Computed values

Q: What does DD-r2SCAN give for the H–P complex (H$_{\mathrm{i}}$–P$_{\mathrm{Si}}$) in quartz (silica) (P3$_2$21, trigonal) (total magnetization (μB): 1 for q = -1, 0 for q = -2, metastable minimum for q = -1) (remark: one charge is never the lowest (negative U); the pair isn't bound at some charges; such values missed their lab check)?
A: The relaxation energy in charge state -1, from the equilibrium geometry of charge state -2 is 1.78 eV, the Huang–Rhys factor in charge state -1, starting from the geometry of charge state -2 is 55, the effective phonon energy ħΩ in charge state -1, along the -1/-2 configuration coordinate is 28 meV, the relaxation energy in charge state -2, from the equilibrium geometry of charge state -1 is 2.00 eV, the Huang–Rhys factor in charge state -2, starting from the geometry of charge state -1 is 54 and the effective phonon energy ħΩ in charge state -2, along the -1/-2 configuration coordinate is 33 meV.

Task: estimate the RPBE at r2SCAN's lattice result for the H–Ta complex (H$_{\mathrm{i}}$–Ta$_{\mathrm{Hf}}$) in o-hafnium oxide (Pca2$_1$, orthorhombic) (charge -3, C1 symmetry, local vibrational mode: the 3rd highest of 3) (remark: its lab check passed, but had no case like this; may lie within the host's longitudinal optical band).
Answer: harmonic wavenumber ν̃ 780 cm^-1